r2SCAN meta-GGA gives orthorhombic Hf1 Mg1 Ni1 Pd1 (Cmm2) an average distance from Ni to its 14 nearest neighbors of 2.953 Å.
r2SCAN meta-GGA predicts that Mg3Hf3NiPd5 (Cmm2) has an average distance from Ni to its 14 nearest neighbors of 2.988 Å.